Relaxed structures from a DFT study of Mn on Al's site at the Al core of the 90° Shockley partial in AlAs (F-43m)

They can include metastable forms and reference structures, such as a clean host or a free molecule. Learned potentials proposed many of the starting structures, and made any amorphous part.

The defect in the dipole's cell (Al287As288Mn, charge -2, net moment 4 μB), relaxed in r2SCAN:
576
Lattice="19.6482 -19.728 0.0167 22.0094 19.728 -0.0284 0 0 16.0645" pbc="T T T"
As 20.486 -16.857 0.013
As 15.689 -13.564 0.022
Al 18.01 -12.741 0.019
As 10.987 -10.297 0.026
As 17.976 -10.273 0.016
Al 20.299 -9.455 0.011
As 20.325 -6.992 0.013
As 27.203 -7.02 0
Al 8.605 -6.165 0.02
Al 22.647 -6.166 0.005
Al 29.51 -6.229 0.009
Al 15.69 -6.143 0.001
As 8.519 -3.709 0.024
As 22.756 -3.706 0.005
As 36.262 -3.737 0.021
Al 3.843 -2.869 0.017
Al 18.167 -2.867 -0.003
As 3.597 -0.407 0
As 38.276 -0.418 0.001
Al 1.224 0.419 0
Al 8.008 0.426 0.017
As 35.49 2.823 0.022
As 7.688 2.885 -0.004
As 21.176 2.874 -0.003
As 14.42 3.066 0.007
Al 30.627 3.571 0.037
Al 23.521 3.7 -0.009
Al 37.803 3.692 0.006
Al 16.704 3.795 0.024
As 30.649 6.075 0.014
As 16.767 6.231 0.013
As 23.632 6.164 -0.002
Al 32.989 6.93 0.007
Al 12.172 7.036 0
Al 19.064 7.029 0.006
Al 25.969 6.971 -0.001
As 25.997 9.439 -0.001
As 12.161 9.463 -0.008
As 19.073 9.478 0.005
Al 14.465 10.262 0.019
Al 21.376 10.295 -0.001
Al 28.327 10.251 0.004
As 14.43 12.697 0.042
As 28.296 12.72 -0.004
As 21.334 12.752 -0.003
Al 16.711 13.549 0.005
Al 23.642 13.571 -0.006
As 23.542 16.031 -0.011
Al 18.879 16.854 -0.002
Al 31.824 -3.019 0.097
Al 35.914 0.355 0.051
Al 13.931 0.693 0.293
As 32.123 -0.636 0.366
Al 11.612 0.61 1.498
As 12.263 -3.625 1.907
As 28.708 -0.466 1.923
As 17.009 -16.847 2.03
Al 19.315 -16.023 2.022
As 19.191 -13.561 2.021
As 26.084 -13.524 1.993
Al 14.476 -12.781 2.03
Al 21.5 -12.744 2.013
As 14.471 -10.288 2.02
As 21.453 -10.282 2.016
As 28.343 -10.263 2.002
Al 16.804 -9.451 2.023
Al 23.762 -9.458 2.009
Al 30.657 -9.49 2.013
Al 9.826 -9.433 2.036
As 30.644 -7.069 2.004
As 16.834 -6.972 2.024
As 23.775 -7.001 2.011
As 9.838 -6.937 2.027
Al 19.174 -6.159 2.019
Al 26.085 -6.181 2.003
Al 12.188 -6.104 1.977
As 5.046 -3.683 2.035
As 19.285 -3.692 2.021
As 26.158 -3.726 1.997
Al 21.633 -2.865 2.009
Al 28.471 -2.924 1.985
Al 35.138 -2.876 2.034
Al 14.679 -2.826 2.003
As 34.699 -0.486 1.973
As 21.918 -0.41 2.004
Al 4.689 0.419 2.046
Al 17.502 0.422 2.039
Al 24.277 0.424 1.967
Al 39.387 0.423 1.994
As 4.257 2.864 2.003
As 17.77 2.878 2.021
As 24.668 2.871 2
As 10.991 2.955 1.973
Al 34.214 3.535 2.028
Al 20.075 3.713 2.018
Al 27.054 3.659 1.992
Al 6.511 3.76 1.967
Al 13.253 3.826 2.004
As 27.134 6.136 2.005
As 34.153 6.052 2.01
As 20.181 6.173 2.014
As 13.307 6.257 2.018
Al 29.489 6.929 2.025
Al 8.725 7.032 1.972
Al 15.615 7.02 2.02
Al 22.495 6.999 2.01
As 29.513 9.423 2.012
As 15.619 9.456 2.02
As 22.525 9.462 2.009
Al 17.913 10.286 2.013
Al 24.843 10.282 2.008
As 17.869 12.735 2.012
As 24.815 12.748 2.006
Al 20.161 13.566 2.005
Al 27.135 13.578 2.007
As 20.054 16.018 1.999
Al 22.34 16.853 1.992
As 22.08 19.313 1.963
Al 32.93 -6.241 2.079
As 32.892 -3.814 2.137
Al 7.367 -2.808 2.054
As 7.062 -0.351 2.132
As 15.219 -0.415 2.066
As 31.763 2.743 2.085
Al 31.012 0.359 2.246
As 11.837 -0.418 3.748
Al 27.658 0.39 3.916
Al 35.9 0.378 3.914
As 20.464 -16.855 4.037
Al 22.758 -16.027 4.029
As 15.695 -13.564 4.034
As 22.643 -13.57 4.026
Al 18.016 -12.741 4.03
Al 24.937 -12.741 4.018
As 10.992 -10.3 4.037
As 17.979 -10.272 4.029
As 24.888 -10.292 4.02
Al 20.302 -9.455 4.026
Al 27.188 -9.48 4.012
Al 13.314 -9.428 4.028
As 20.325 -6.991 4.026
As 27.176 -7.048 4.013
As 13.333 -6.936 4.016
Al 29.493 -6.319 4.006
Al 22.647 -6.168 4.02
Al 15.683 -6.128 4.04
Al 8.683 -6.035 4.034
As 29.476 -3.911 3.974
As 22.749 -3.706 4.018
As 36.28 -3.733 4.035
As 8.717 -3.513 4.035
Al 3.798 -2.883 4.027
Al 18.16 -2.853 4.04
Al 25.074 -2.881 4.004
Al 11.192 -2.786 3.956
As 3.47 -0.428 3.997
As 25.332 -0.424 3.998
As 38.277 -0.411 3.998
Al 1.149 0.417 4.01
As 28.198 2.822 4.022
As 35.499 2.839 4.02
As 14.339 2.877 3.987
As 21.196 2.876 4.026
As 7.58 3.015 3.999
Al 16.634 3.705 4.021
Al 23.533 3.707 4.013
Al 37.816 3.694 4.006
Al 9.87 3.814 3.981
As 16.73 6.16 4.021
As 23.647 6.173 4.016
As 9.868 6.251 3.975
Al 32.995 6.929 4.018
Al 12.165 7.043 4.017
Al 19.032 6.992 4.019
Al 25.983 6.988 4.011
As 19.054 9.447 4.018
As 12.156 9.472 4.016
As 26.023 9.464 4.012
Al 14.468 10.246 4.028
Al 21.358 10.277 4.016
Al 28.357 10.298 4.013
As 14.447 12.673 4.043
As 21.316 12.734 4.014
As 28.362 12.789 4.007
Al 16.719 13.55 4.023
Al 23.622 13.555 4.01
As 23.508 16.013 4.004
Al 18.893 16.86 4.007
As 15.778 -3.653 4.056
Al 31.707 -3.037 4.143
As 18.509 -0.406 4.1
Al 14.103 0.409 4.081
Al 20.855 0.425 4.051
Al 30.63 3.59 4.085
As 30.647 6.085 4.052
Al 8.072 0.616 4.227
As 31.183 -0.621 4.569
Al 10.373 0.623 5.375
As 28.912 -0.617 5.756
As 10.995 2.947 5.95
As 19.184 -13.562 6.044
As 26.076 -13.527 6.042
Al 14.519 -12.736 6.045
Al 21.495 -12.746 6.041
As 14.491 -10.257 6.038
As 21.448 -10.284 6.038
As 28.34 -10.262 6.022
Al 23.758 -9.464 6.034
Al 30.649 -9.475 6.036
Al 9.83 -9.433 6.041
Al 16.822 -9.44 6.04
As 16.852 -6.971 6.041
As 23.768 -7.008 6.031
As 30.636 -7.048 6.036
As 9.839 -6.936 6.037
Al 19.189 -6.158 6.04
Al 26.081 -6.205 6.026
Al 12.18 -6.083 6.038
As 26.145 -3.755 6.014
As 5.012 -3.719 6.024
As 19.307 -3.696 6.044
As 12.238 -3.593 6.048
Al 28.468 -3.03 5.979
Al 21.652 -2.868 6.037
Al 35.122 -2.895 6.029
Al 7.319 -2.831 6.015
As 6.758 -0.429 6.028
As 34.882 -0.435 5.959
Al 4.493 0.408 6.042
Al 24.306 0.43 6.03
Al 39.367 0.424 6.018
As 4.233 2.869 6.028
As 17.74 2.87 6.036
As 24.666 2.879 6.027
Al 20.058 3.702 6.029
Al 27.037 3.682 6.013
Al 34.305 3.666 6.041
Al 6.496 3.755 6.027
Al 13.274 3.751 5.993
As 34.208 6.143 6.027
As 13.299 6.198 6.008
As 20.171 6.164 6.027
As 27.132 6.153 6.024
Al 8.719 7.029 5.989
Al 15.601 6.996 6.025
Al 22.488 6.989 6.023
Al 29.482 6.957 6.041
As 15.613 9.436 6.032
As 29.51 9.443 6.026
As 22.517 9.451 6.023
Al 17.907 10.272 6.025
Al 24.837 10.266 6.02
As 17.868 12.72 6.026
As 24.801 12.729 6.015
Al 20.156 13.564 6.022
Al 27.119 13.552 6.008
As 20.049 16.019 6.018
Al 22.334 16.855 6.014
As 22.071 19.317 6.012
As 16.991 -16.847 6.054
Al 19.301 -16.026 6.051
Al 32.942 -6.268 6.06
As 32.903 -3.845 6.089
Al 14.638 -2.795 6.085
As 21.967 -0.415 6.055
Al 17.341 0.428 6.108
As 31.957 2.83 6.086
As 14.96 -0.347 6.234
Al 32.571 0.42 6.26
As 10.212 -0.418 7.641
Al 10.825 -2.794 7.948
Al 27.95 0.39 7.918
Al 9.886 3.795 7.943
As 24.903 -10.275 8.046
Al 20.302 -9.451 8.049
Al 27.208 -9.462 8.038
As 20.332 -6.985 8.05
As 27.211 -7.016 8.037
As 13.347 -6.944 8.041
Al 8.607 -6.157 8.043
Al 22.657 -6.16 8.044
Al 29.519 -6.223 8.043
As 29.555 -3.784 8.024
As 8.519 -3.699 8.03
As 22.779 -3.697 8.042
As 36.264 -3.744 8.036
Al 3.814 -2.882 8.04
Al 25.114 -2.865 8.029
As 25.532 -0.42 7.961
As 38.268 -0.419 8.026
Al 35.9 0.346 8.047
Al 7.93 0.381 7.984
As 28.25 2.841 7.989
As 7.654 2.857 7.99
As 21.179 2.874 8.043
As 14.398 3.01 8.026
Al 23.523 3.702 8.037
Al 37.804 3.689 8.041
Al 16.681 3.77 8.038
As 30.659 6.101 8.041
As 9.862 6.23 7.988
As 16.751 6.21 8.037
As 23.632 6.164 8.035
Al 33.002 6.943 8.038
Al 12.163 7.023 8.005
Al 19.049 7.018 8.034
Al 25.971 6.968 8.036
As 25.998 9.436 8.032
As 12.155 9.454 8.017
As 19.062 9.468 8.036
Al 14.463 10.243 8.036
Al 21.366 10.287 8.031
Al 28.328 10.253 8.037
As 21.322 12.743 8.03
As 28.297 12.722 8.023
Al 16.711 13.541 8.028
Al 23.628 13.56 8.024
As 23.518 16.018 8.02
Al 18.879 16.852 8.024
As 20.472 -16.854 8.064
Al 22.768 -16.029 8.061
As 15.691 -13.566 8.058
As 22.654 -13.568 8.052
Al 18.012 -12.74 8.055
Al 24.947 -12.726 8.054
As 10.993 -10.287 8.055
As 17.979 -10.27 8.052
Al 13.318 -9.431 8.05
Al 15.697 -6.142 8.055
As 15.809 -3.676 8.067
Al 31.862 -3.013 8.125
Al 18.176 -2.866 8.06
As 3.492 -0.426 8.1
As 18.497 -0.417 8.088
Al 1.155 0.416 8.071
Al 20.845 0.423 8.057
As 35.49 2.819 8.051
Al 30.662 3.609 8.064
As 14.434 12.674 8.054
Al 13.895 0.626 8.305
As 32.267 -0.642 8.385
Al 11.549 0.635 9.386
As 10.998 2.987 9.937
As 26.108 -13.573 10.047
As 28.347 -10.284 10.042
Al 30.653 -9.489 10.042
As 30.636 -7.065 10.044
As 23.788 -6.994 10.049
As 9.835 -6.938 10.05
Al 26.099 -6.17 10.044
Al 12.165 -6.043 10.017
As 26.196 -3.714 10.038
As 12.191 -3.529 9.958
Al 21.657 -2.862 10.05
Al 28.517 -2.906 10.039
As 28.825 -0.453 10.001
As 34.742 -0.512 9.999
As 21.993 -0.411 10.044
Al 24.378 0.411 9.997
Al 39.354 0.419 10.044
As 4.295 2.864 10.047
As 24.691 2.865 10.029
Al 27.079 3.643 10.035
Al 6.582 3.698 10.018
Al 13.246 3.868 9.98
As 27.144 6.124 10.035
As 34.162 6.064 10.042
As 20.169 6.17 10.044
As 13.304 6.287 10.032
Al 8.742 7.004 10.017
Al 15.616 7.03 10.04
Al 22.486 6.994 10.042
As 29.514 9.423 10.044
As 15.617 9.463 10.049
As 22.516 9.456 10.041
Al 17.911 10.29 10.043
Al 24.836 10.272 10.038
As 17.863 12.738 10.044
As 24.802 12.737 10.035
Al 20.156 13.566 10.038
Al 27.122 13.559 10.031
As 20.044 16.018 10.034
Al 22.331 16.85 10.028
As 22.044 19.308 10.038
As 17.001 -16.849 10.072
Al 19.307 -16.023 10.069
As 19.19 -13.56 10.061
Al 14.481 -12.775 10.065
Al 21.498 -12.741 10.057
As 14.476 -10.283 10.058
As 21.458 -10.279 10.053
Al 16.809 -9.45 10.061
Al 23.767 -9.451 10.053
Al 9.829 -9.434 10.063
As 16.844 -6.974 10.069
Al 32.939 -6.283 10.093
Al 19.184 -6.16 10.06
As 32.918 -3.875 10.136
As 5.017 -3.704 10.053
As 19.307 -3.694 10.07
Al 7.337 -2.864 10.057
Al 35.146 -2.91 10.059
Al 14.633 -2.826 10.058
As 7.055 -0.406 10.118
Al 4.672 0.416 10.084
Al 17.422 0.427 10.118
As 31.785 2.779 10.101
As 17.738 2.877 10.055
Al 34.219 3.55 10.057
Al 20.055 3.71 10.051
Al 29.495 6.93 10.061
As 15.092 -0.403 10.182
Al 31.166 0.371 10.231
As 10.976 -0.246 11.754
Al 27.201 -9.476 12.047
As 13.321 -6.915 12.038
Al 29.5 -6.267 12.05
As 29.509 -3.853 12.045
Al 25.104 -2.871 12.049
Al 10.989 -2.731 11.979
As 25.419 -0.423 12.034
As 38.245 -0.413 12.046
Al 35.862 0.373 11.993
Al 8.338 0.488 12.036
As 7.739 2.887 12.033
As 21.19 2.873 12.05
As 14.283 2.985 12.021
Al 16.619 3.733 12.043
Al 23.537 3.695 12.039
Al 37.802 3.687 12.044
Al 9.995 3.766 12.028
As 9.899 6.21 12.022
As 23.642 6.162 12.042
Al 19.03 7 12.05
Al 25.981 6.973 12.039
Al 12.175 7.059 12.046
As 26.013 9.448 12.041
As 12.157 9.484 12.044
Al 21.358 10.281 12.048
Al 28.344 10.274 12.047
As 21.316 12.739 12.047
As 28.333 12.758 12.038
Al 23.623 13.557 12.042
As 23.513 16.016 12.037
Al 18.885 16.861 12.045
As 20.486 -16.853 12.071
Al 22.785 -16.03 12.064
As 15.691 -13.57 12.068
As 22.657 -13.572 12.061
Al 24.957 -12.753 12.052
Al 18.011 -12.744 12.066
As 10.99 -10.298 12.068
As 17.982 -10.277 12.063
As 24.902 -10.299 12.054
Al 20.303 -9.457 12.06
Al 13.307 -9.415 12.055
As 20.337 -6.995 12.06
As 27.192 -7.039 12.05
Al 22.657 -6.163 12.054
Al 8.652 -6.103 12.061
Al 15.678 -6.127 12.074
As 15.759 -3.652 12.092
As 22.776 -3.705 12.051
As 36.274 -3.734 12.08
As 8.626 -3.611 12.052
Al 31.783 -3.038 12.129
Al 3.808 -2.888 12.061
Al 18.148 -2.857 12.072
As 3.511 -0.431 12.056
As 18.491 -0.406 12.132
Al 1.17 0.419 12.058
Al 20.86 0.422 12.065
Al 27.787 0.351 12.067
Al 13.857 0.575 12.053
As 28.218 2.815 12.062
As 35.483 2.837 12.059
Al 30.636 3.582 12.12
As 30.653 6.081 12.085
As 16.721 6.184 12.052
Al 32.996 6.93 12.051
As 19.052 9.456 12.051
Al 14.472 10.25 12.064
As 14.445 12.674 12.082
Al 16.716 13.551 12.06
As 31.561 -0.641 12.367
As 12.158 -3.559 14.039
Al 28.478 -2.901 14.038
As 28.979 -0.529 13.979
As 7.056 -0.395 13.983
Al 4.684 0.417 14.017
Al 24.308 0.421 14.034
As 4.299 2.865 14.044
Al 6.584 3.702 14.045
Al 27.044 3.678 14.047
Al 8.746 7.014 14.026
As 24.807 12.736 14.047
Al 27.128 13.559 14.046
Al 22.343 16.858 14.049
As 22.077 19.318 14.044
As 16.991 -16.848 14.085
Al 19.304 -16.028 14.077
As 19.185 -13.565 14.074
As 26.112 -13.569 14.054
Al 14.51 -12.742 14.074
Al 21.495 -12.747 14.067
As 14.487 -10.262 14.059
As 21.452 -10.285 14.068
As 28.35 -10.274 14.053
Al 23.76 -9.458 14.056
Al 30.653 -9.47 14.071
Al 9.826 -9.444 14.078
Al 16.818 -9.447 14.069
As 16.852 -6.98 14.065
As 23.776 -7.003 14.062
As 30.637 -7.045 14.069
As 9.826 -6.95 14.073
Al 32.942 -6.26 14.104
Al 19.189 -6.166 14.065
Al 26.087 -6.185 14.057
Al 12.156 -6.067 14.051
As 32.901 -3.842 14.133
As 5.029 -3.703 14.064
As 19.308 -3.706 14.061
As 26.172 -3.739 14.057
Al 7.35 -2.854 14.058
Al 21.652 -2.872 14.055
Al 35.118 -2.89 14.082
Al 14.562 -2.807 14.092
As 21.972 -0.422 14.057
As 34.886 -0.434 14.058
Al 39.365 0.423 14.053
Al 17.274 0.468 14.09
As 31.942 2.809 14.127
As 11.056 2.918 14.05
As 17.716 2.895 14.058
As 24.669 2.872 14.051
Al 20.053 3.704 14.051
Al 34.284 3.656 14.081
Al 13.265 3.854 14.071
As 27.129 6.149 14.054
As 34.2 6.136 14.062
As 20.168 6.167 14.056
As 13.32 6.277 14.053
Al 29.482 6.945 14.075
Al 15.625 7.033 14.069
Al 22.489 6.989 14.05
As 29.507 9.431 14.06
As 15.622 9.468 14.075
As 22.519 9.453 14.053
Al 17.918 10.29 14.062
Al 24.84 10.269 14.05
As 17.873 12.734 14.064
Al 20.162 13.573 14.057
As 20.055 16.028 14.054
As 14.764 -0.315 14.182
Mn 11.739 0.484 14.164
Al 32.546 0.395 14.279
As 10.256 -0.49 15.91
Al 27.789 0.365 15.908
Al 24.949 -12.727 16.049
As 13.344 -6.957 16.04
As 15.797 -3.672 16.05
Al 25.081 -2.866 16.048
As 18.481 -0.414 16.038
As 25.405 -0.419 16.033
Al 20.832 0.425 16.039
As 28.209 2.823 16.04
Al 9.942 3.792 16.021
As 9.877 6.23 16.038
Al 22.782 -16.035 16.068
As 22.659 -13.573 16.069
As 24.902 -10.277 16.06
Al 27.205 -9.46 16.059
Al 13.314 -9.442 16.068
As 29.531 -3.801 16.056
Al 10.84 -2.85 16.051
